Simulation summary

r2SCAN gives Al substituting for Ga in Ca6MgGa in C2/m (1 in 4) a ΔE_sub of 0.48 eV.
r2SCAN gives CaNbO3 (0 0 1) in Pnma (10.9 Å thick layer) a theoretical band gap of 0.00 eV.